Q: What does HSE06 on r²SCAN geometries give for an extra K atom in amorphous MgAl2O4 (Fermi level at mid-gap) (remark: not checked against measurements; a learned potential made the glass)?
A: The minimum-energy charge state q is 1 e.

Q: What does harmonic transition-state theory on RPBE//rev-vdW-DF2 give for the H-transfer step from adsorbed CH3C(CH2)OH to the Ir(211) surface, CH3C(CH2)OH* → CH3C(CH)OH* + H*?
A: The log10 of the forward rate constant in s⁻¹ at 200 °C is 12.6, the log10 of the forward rate constant in s⁻¹ at 300 °C is 12.7, the log10 of the forward rate constant in s⁻¹ at 400 °C is 12.9, the log10 of the reverse rate coefficient in s⁻¹ per surface site at 300 °C, for unit coverages of the reacting species is 6.7 and the reactive sticking coefficient at 300 °C (log10) is 0.0.

Q: What does DFT (r2SCAN) give for a nearest-neighbor Si(Zr)–Ti(Zr) pair in monoclinic ZrO2 in P21/c, no. 14 (charge 0, C1 symmetry, local vibrational mode: the highest of 3, mainly a stretch of O-Si) (remark: its lab check passed, but had no case like this; the structure may be metastable in r2SCAN)?
A: The ²⁸Si→³⁰Si isotope shift of the harmonic frequency for the defect's Si atom is -10.7 cm^-1 and the ¹⁶O → ¹⁸O isotope shift of the harmonic frequency for an O atom 1.64 Å from the defect Si atom is -15.2 cm^-1.

Q: What does rev-vdW-DF2 give for an adlayer of atomic Cl on Mo(321) (1.11 nm² cell) (remark: a forced packing, past saturation)?
A: The adsorbate formation energy averaged over the layer, 16.2 nm⁻², with the chemical potential set by Cl2(g) is -1.68 eV.

Task: estimate the hybrid DFT (HSE06) result for the point defect Mo(Hf) in m-HfO2 (net spin moment: 2 μB for charge -2, 1 μB for charge -3) (remark: one charge is never the lowest (negative U)).
Answer: configuration-coordinate difference ΔQ between the q = -2 and q = -3 equilibrium geometries 4.78 amu^½ Å and ΔR_max between charge states -2 and -3 0.40 Å

Task: estimate the r²SCAN ΔSCF result for an In atom (with a share of the trapped electrons; neighbours O at 2.13, 2.13, 2.22 and 2.31 Å; nearest metal Ga at 2.57 Å; 3.84 Å from the defect) at interstitial H (charge -1; as a hydroxyl; nearest metals Zn at 2.4 Å, Zn at 2.6 Å, Ga at 2.7 Å, In at 2.8 Å and In at 2.8 Å) in amorphous In-Ga-Zn-O (In:Ga:Zn = 4:2:3) (remark: not checked against measurements; a learned potential made the glass; metals trap two of the electrons, and in HSE06 such forms are almost never as stable as charge +1; without the cell's charged background, about 0.2 eV higher per unit of positive charge).
Answer: ΔE_B(In 3d) with respect to the pristine-film In average -0.33 eV

Q: What does r²SCAN with HSE06 band edges give for the point defect Mn(Zn) in ZnInGaO4 in R3m, no. 160 (remark: this method missed its lab check on levels)?
A: The E_ZPL (electron capture, initial charge +2) is 1.80 eV, the relaxation energy for electron capture in charge state +2 is 1.05 eV, the avg. phonon energy (e⁻ capture at q = +2) is 68 meV, the lower bound on the HR factor for electron capture at charge +2 is 15.6, the classical electron capture barrier for charge state +2 is 0.13 eV and the FWHM at room temperature of the luminescence from electron capture by a centre of charge +2 is 0.68 eV.

Q: What does hybrid DFT (HSE06) give for a Si atom (bonded to 3 O at 1.69 to 1.78 Å; 1.5 Å from the defect's centre; 2.1 Å into the amorphous SiO2 from the interface) at an O vacancy (charge -1; spin moment 1 μB; 3.1 Å into the amorphous SiO2 from the interface) in a stack of amorphous HfO2 on amorphous SiO2 (remark: one small model of the interface)?
A: The ground-state intrinsic atomic orbital charge q_IAO of Si is 0.99 e.

Q: What does r²SCAN-D4/SMD//B3LYP-D4 give for H3O⁺-assisted hydrolysis of the Ge–N bond of Ge(OH)3-NH2 (a model cluster for the oxidized germanium nitride surface) in water (3 additional explicit water molecules, 1 M etchant, associative mechanism) (remark: this method missed its lab check; the change with temperature is unreliable)?
A: The common logarithm of the transition-state theory (TST) rate per bond per second in 1 molar etchant at 80 °C is 6.1 and the common logarithm of the transition-state theory (TST) rate per bond per second in 1 molar etchant at 160 °C is 7.3.

Q: What does r²SCAN+rVV10 give for an N atom (bonded to 2 C, and to Si of the surface) of intact adsorbed pyridine on α-cristobalite SiO2(101) surface with 4.9 F atoms per nm² (surface concentration Γ = 0.61 nm⁻²)?
A: The d_N-C is 1.34 Å, the length of the N-Si bond to the substrate is 2.11 Å and the height relative to the topmost heavy atom of the surface before adsorption is 0.5 Å.

Task: estimate the DFT (LDA) result for Pca2_1 HfO2:(Y,Sc) with 6.25% Y and 6.25% Sc on the cation sublattice and 3.12% charge-compensating V_O on the O sublattice (no applied stress, one SQS realization with cell contents Hf28Y2Sc2O62) (remark: not checked against measurements).
Answer: calculated band gap E_g (counting any defect levels) 3.6 eV

Q: What does DFT (r2SCAN) give for In on Si's site in 3C-SiC in F-43m (charge -1)?
A: The distance of the indium atom from its nominal lattice position is 0.00 Å.